Computed values

Calculations on YBa2Cu3O7 (Pmmm, no. 47) (ε_biax = -0.5% in the (001) plane) with PET-MAD-S 1.6 (machine-learned potential) yield a strain energy per atom of 0.670 meV atom⁻¹ and an average in-plane stress (σxx + σyy)/2 (tensile > 0) of -1.632 GPa.